First-principles data

Compound & Case & Functional & Remark & Result \\
\hline
SiO2 on Si(110) & Si atom (bonded to 3 Si at 2.35 to 2.39 Å and 1 As at 2.45 Å; bonded to the added As; 0.9 Å into the Si from the interface) at a Si dangling bond (backed by two O and one Si) with As in place of the Si (charge 0; 1.5 Å into the amorphous SiO2 from the interface) in a stack & HSE06 hybrid DFT & one small model of the interface & q_IAO(Si) in the ground state -0.15 e \\
aq. reaction producing GeH(OH)(GeH3)(ONH2) + GeH4 from NH2OH + GeH(OH)(GeH3)2 & 1 M undissociated species in pure water, implicit solvent only & LC-ωPBE-D3(BJ)/SMD//B3LYP-D4 & checked against only a few measurements & free-energy change ΔG from reactants to products at 25 °C -4.5 kJ/mol \\